Calculated properties

At the r2SCAN level, rhombohedral AgCu8 intermetallic [R-3, #148] shows a total energy with respect to the P-31m structure of 0.62 meV per atom.